Simulation summary

K2IBr3 [C2/m]
functional: r2SCAN meta-GGA
electron effective mass: 1.01 m_e

orthorhombic Ag₂CdSiS₄ [Pmn2₁, #31]
functional: DFT (PBEsol)
electron effective mass: 0.18 m_e

monoclinic CdMgZn₄Te₆ [Cm, #8]
functional: r2SCAN meta-GGA
electron effective mass: 0.13 m_e

MnSO4 [Cmcm]
functional: DFT-LDA
electron effective mass: 1.81 m_e

orthorhombic BaAlInPo₄ [I222, #23]
functional: r2SCAN meta-GGA
electron effective mass: 0.25 m_e

trigonal ZrSn₂S₆ [P3̄1m, #162]
functional: GLLB-SC
electron effective mass: 0.57 m_e

BaI4 [P-1]
functional: r2SCAN meta-GGA
remark: doubtful
electron effective mass: 1.85 m_e

Zr2TiPtS8 [P2/m]
functional: r²SCAN+D3(BJ)
remark: doubtful
electron effective mass: 0.72 m_e

monoclinic YScC₃N₆ [Cm, #8]
functional: BLYP
electron effective mass: 0.96 m_e

Ga2Te5 [I4/m]
functional: DFT (PBEsol)
remark: doubtful
electron effective mass: 0.15 m_e

Ga2Al2PSbAs2 [Pm]
functional: GAM
remark: doubtful
electron effective mass: 0.16 m_e

rhombohedral K₃Na₃AsP₂H₃ [R3, #146]
functional: BLYP
electron effective mass: 0.24 m_e

rhombohedral Pb₂CdSnSe₄ [R3m, #160]
functional: r2SCAN meta-GGA
remark: doubtful
electron effective mass: 0.16 m_e

monoclinic AlGaGe₂O₇ [Cc, #9]
functional: DFT (PBEsol)
electron effective mass: 0.34 m_e

monoclinic Ba₄Mg₄Bi₂SbAsH₄ [Pm, #6]
functional: MS-PBEl
remark: doubtful
electron effective mass: 0.47 m_e

monoclinic InGa₅Te₄S₂ [Cm, #8]
functional: BEEF-vdW
electron effective mass: 0.40 m_e

Cs2Mg2Zn6AsP5 [Fmm2]
functional: DFT-LDA
electron effective mass: 0.23 m_e

orthorhombic ordered Hf₁.₅Zr₀.₅N₂O [Amm2, #38]
functional: mTASK
remark: doubtful
electron effective mass: 0.34 m_e

rhombohedral ZnHfN₂ [R3̄m, #166]
functional: DFT (PBEsol)
remark: doubtful
electron effective mass: 0.48 m_e

ZrTeS4 [C2/m], sheet, 5 layers
functional: DFT-LDA
electron effective mass: 0.17 m_e

tetragonal Mg₂AgGaSe₄ [I4̄2m, #121]
functional: HSE06 hybrid DFT
electron effective mass: 0.17 m_e

ZnAlPS [R3m]
functional: mTASK
electron effective mass: 0.37 m_e

rhombohedral Ca₂MnI₆ [R3̄, #148]
functional: optB88-vdW
remark: doubtful
electron effective mass: 3.90 m_e

monoclinic CuBSSe [Cc, #9]
functional: r2SCAN meta-GGA
electron effective mass: 0.43 m_e

tetragonal FrInO₂ [I4̄2d, #122]
functional: r²SCAN+rVV10
electron effective mass: 0.28 m_e

orthorhombic ordered In₀.₇₅Al₀.₂₅As [Fmm2, #42]
functional: HSE06 hybrid DFT
electron effective mass: 0.05 m_e

triclinic Lu₂ScCuO₆ [P1̄, #2]
functional: DFT (PBEsol)
electron effective mass: 1.61 m_e

monoclinic ordered WSe₀.₅Te₁.₅ [P2/m, #10]
functional: rVV10
electron effective mass: 0.49 m_e

monoclinic Ca₂MnBr₆ [C2/m, #12]
functional: DFT-LDA
electron effective mass: 2.80 m_e

CaTlI3 [P21/m], sheet, 3 layers
functional: rVV10
electron effective mass: 0.75 m_e

tetragonal Pb₄MgS₅ [I4, #79]
functional: DFT (PBEsol)
electron effective mass: 0.22 m_e

Al5P4As [Cm]
functional: r2SCAN meta-GGA
remark: doubtful
electron effective mass: 0.32 m_e